| Crystal | Symmetry | System | Method | Remark | Result | observed |
|---|---|---|---|---|---|---|
| Zn3STe2 | C222 | - | MACE-MPA-0 (machine-learned potential) | - | isotropic shear modulus μ (Hill approximation) 25.28 GPa; Hill Young's modulus E$_{H}$ 65.96 GPa; ν (Hill average) 0.305; polycrystalline longitudinal sound velocity 3.997 km/s; speed of sound (shear waves, polycrystal) 2.118 km/s; Debye temperature from elastic wave velocities 245.2 K | - |
| GeSnS$_{2}$Se$_{2}$ | No. 8 | - | HSE06+D3(BJ) | - | ΔE$_{f}$ -0.4 eV/atom | - |
| BaSr5S2Se4 | C2/m | - | HISS | - | polycrystalline longitudinal sound velocity 4.479 km/s; speed of sound (shear waves, polycrystal) 2.640 km/s; Debye temperature from elastic wave velocities 278.9 K | - |
| Heusler TiCu$_{2}$Al | - | -0.8% biaxial strain in the (001) plane | HISS | without LO-TO splitting | highest Γ-point phonon frequency 306 cm-1 | - |
| Zr2Rh2AsP | P-4m2 | - | HLE16 | - | calculated smallest valence-to-conduction band gap at the same k-point 1.133 eV | - |
| ScGe | Cmcm | +1.6% biaxial strain in the (001) plane | PBEsol | - | lowest q = 0 optical phonon frequency ν$_{opt}$ (minus sign if imaginary) 108.5 cm-1 | - |
| zinc(II) selenide | No. 160 | - | HSE06 | - | calculated VBM–CBM gap 2.5 eV | ZnSe (F-43m): band gap = 2.6 eV (300 K) |
| NbW | No. 227 | - | r2SCAN | - | calculated VBM–CBM gap 0.0 eV | - |
| Ge$_{3}$C | No. 164 | - | HSE06 | - | elastic stiffness coefficient c$_{33}$ 274.4 GPa; elastic stiffness coefficient c$_{44}$ 61.54 GPa; ν (Hill average) 0.225; calculated Vickers hardness (empirical relation) 10.14 GPa; polycrystalline longitudinal sound velocity 5.819 km/s; speed of sound (shear waves, polycrystal) 3.467 km/s | - |
| Mg$_{3}$Zn$_{2}$Se$_{5}$ | No. 119 | - | SCAN | - | ΔE$_{f}$ -1.2 eV/atom | - |
| Be$_{2}$SnGeP$_{4}$ | No. 82 | -1% biaxial strain in the (001) plane | PBEsol | - | E$_{strain}$ 1.786 meV atom⁻¹; mean biaxial stress (tension positive) -1.578 GPa | - |
| BeCd$_{2}$ZnSe$_{4}$ | No. 160 | - | PBEsol | - | ΔE$_{f}$ -0.6 eV/atom | - |
| Pd$_{5}$Co | No. 123 | - | PBEsol | not the ground state | incompressibility 207 GPa | - |
| AlGaN$_{2}$ | No. 160 | -1.6% biaxial strain in the (0001) plane | LDA | - | E$_{strain}$ 9.104 meV atom⁻¹; mean biaxial stress (tension positive) -8.312 GPa | - |
| open-framework silicon (Si24) | No. 63 | -0.5% biaxial strain in the (010) plane | SevenNet-0 (machine-learned potential) | - | lowest q = 0 optical phonon frequency ν$_{opt}$ (minus sign if imaginary) 52.43 cm-1 | - |
| VTiSiC$_{3}$ | No. 156 | - | HISS | - | mean atomic volume 11 Å³/atom | - |
| Ba4H4IBr3 | I4mm | - | SCAN+rVV10 | - | average electron effective mass 0.51 m_0 | - |
| AlPt$_{5}$P | No. 123 | - | HSEsol | - | mean atomic volume 15 Å³/atom | - |
| copper manganese tin sulfide | No. 82 | on the lattice of Cu2MgSnS4 | PBEsol+DMFT | - | largest long-lived d-shell local moment in the paramagnetic state 4.415 μ_B; highest instantaneous on-site magnetic moment of the d electrons 4.467 μ_B | - |
| Sc$_{3}$TiN$_{4}$ | No. 65 | - | r2SCAN | - | bulk resistivity at room temperature 15 micro-ohm cm | - |
| LuWO$_{4}$ | No. 13 | +2.4% biaxial strain in the (010) plane, other dimensions held | PBEsol | without LO-TO splitting | highest Γ-point phonon frequency 783 cm-1 | - |
| Rb$_{2}$TeBr$_{3}$Cl$_{3}$ | No. 8 | - | vdW-DF3-opt1 | - | calculated VBM–CBM gap 1.9 eV | - |
| SnGe$_{3}$C$_{2}$ | No. 8 | - | PBEsol | - | near-Fermi-level density of states (DOS, window half-width ≈ 0.2 eV) 0.314 states/eV per atom | - |
| CaBeZn$_{2}$S$_{4}$ | No. 156 | - | PET-OMat-S (machine-learned potential) | - | lowest q = 0 optical phonon frequency ν$_{opt}$ (minus sign if imaginary) 24.88 cm-1 | - |